We ran r2SCAN on LaPd5 (space group P6/mmm) and found that its net magnetic moment μ is 0.00 μB per atom.
When Cd(NH3)2F2 (space group C2/m) is calculated with r2SCAN+D4, the modulus of elasticity in shear is 11 GPa and the Young's modulus E is 31 GPa.
We ran r2SCAN on Tl2ZrO5 (space group Pnma) and found that its density is 8.61 g/cm3, its E_hull (compound itself excluded from the hull) is 67 meV atom⁻¹ and its atomisation energy per atom is 4.83 eV/atom.
We ran PBEsol on Sc2CF (space group I41/amd) and found that its enthalpy of formation is -1.67 eV/atom.
We ran HSE06 on KGe3P3 (space group C2/m) and found that its calculated E_gap is 1.66 eV.
We ran r2SCAN on Na3Ti6O14 (space group Pm) and found that its volume is 12.7 A^3/atom.
We ran band alignment in G0W0 (on r2SCAN's bands) on the (001) surface plane of W2Ti9O24 (space group C2) and found that its G₀W₀ ionisation potential (IP) is 9.73 eV and its EA (G0W0, most stable surface) is 7.14 eV.
When TcSn16Zr6CeO48 (space group P3) is calculated with HSE06, the calculated E_gap is 2.70 eV.
When the (0001) surface of NaTi5O4 (space group P63/mmc) is calculated with r2SCAN+rVV10, the surface energy γ is 1.24 J/m2.
We ran TASK on orthorhombic YLaO3 (space group Pnma) and found that its calculated offset of the lowest direct gap above the band gap from the TASK meta-GGA is 0.06 eV.
We ran HSE06 on AuTlS2 (space group Pmmm) and found that its calculated E_gap is 0.64 eV.
We ran r2SCAN on ThY2SiON4 (space group Cmc21) and found that its enthalpy of formation is -1.96 eV/atom.
We ran r2SCAN on La4TlNa3Se8 (space group R-3m) and found that its volume is 29.9 A^3/atom.
When KNaCuSi4O10 (space group P-1) is calculated with r2SCAN, the modulus of elasticity in shear is 31 GPa and the Young's modulus E is 76 GPa.
When TiIn2ZnO6 (space group Pmmn) is calculated with HSE06, the calculated minimum direct energy gap is 4.05 eV.
We ran r2SCAN+rVV10 on K2Ca7 (space group Cmcm) and found that its density is 1.32 g/cm3, its E_hull (compound itself excluded from the hull) is 31 meV atom⁻¹, its atomisation energy per atom is 1.90 eV/atom and its electronic density of states at the Fermi level N(EF) is 1.13 per eV per atom.
When SnHgCuAgS4 (space group I-4) is calculated with HSE06, the volume is 23.1 A^3/atom.
We ran r2SCAN on Li2Ba2Mg2Al2GeSiN8 (space group C2) and found that its modulus of elasticity in shear is 71 GPa and its Young's modulus E is 176 GPa.
When Hg7Pd3 (space group Immm) is calculated with r2SCAN, the volume is 22.2 A^3/atom.
We ran HSE06 on SrB4N5H (space group P21/c) and found that its calculated minimum direct energy gap is 4.01 eV.
When HfAs2O7 (space group P212121) is calculated with r2SCAN, the calculated minimum direct energy gap is 4.76 eV.
We ran r2SCAN+rVV10 on the (105) surface plane of NiPr2Sb2 (space group I-42d) (NSP calculation) and found that its surface energy γ is 1.20 J/m2.
We ran r2SCAN+rVV10 on the (20-21) surface plane of ordered Ge0.75Si0.25 (space group P3m1) (remark: may be polar) and found that its surface energy γ is 1.28 J/m2.
We ran r2SCAN+rVV10 on Al5Li3Te8 (space group P1) and found that its enthalpy of formation is -0.64 eV/atom.
When the (11-20) surface plane of B8O (space group R3m) is calculated with r2SCAN, the surface energy γ is 2.73 J/m2.
We ran r2SCAN on skutterudite Ru4LaAs12 and found that its modulus of elasticity in shear is 82 GPa and its Young's modulus E is 205 GPa.
When Cu2ThSrGe2N2 (space group P4mm) is calculated with PBEsol, the modulus of elasticity in shear is 63 GPa and the Young's modulus E is 162 GPa.
When a neutral vacant nitrogen site (Va_N) in MoTi7N8 (space group P-43m) is calculated with r2SCAN, the ΔM_tot per vacancy is 0.00 Bohr magnetons.
When the (110) surface of Rb2K4Mg3Si3Te6Se6 (space group P-421m) is calculated with r2SCAN+rVV10, the VBM depth below vacuum (semi-local functional) is 3.75 eV and the electron affinity Eea calculated with a semilocal XC functional is 1.95 eV.
We ran r2SCAN on AlZn2Au3 (space group P-3m1) and found that its volume is 15.7 A^3/atom.
When CsPr3CTe3 (space group P63/m) is calculated with r2SCAN+rVV10, the weighted surface energy γ̄ (Wulff shape) is 0.26 J/m2, the area fraction of the dominant facet family in the Wulff shape is 81 %, the equilibrium crystal shape (ECS) flatness is 1, the elongation of the crystal's equilibrium form is 3.06, the particle sphericity from the Wulff construction is 0.80 and the formation energy ΔEf for a 5 nm crystallite is -1.180 eV/atom.
When ordered Ba1.5Ca0.5AsF (space group P-1) is calculated with HSE06+D3, the calculated minimum direct energy gap is 2.33 eV, the calculated band-gap energy (incl. SOC) is 2.28 eV, the density is 4.99 g/cm3 and the E_hull (compound itself excluded from the hull) is 30 meV atom⁻¹.